First-principles data

(100) ScSeS surface in P-1, 3.7-Å-thick slab; AM05; EA: 4.29 eV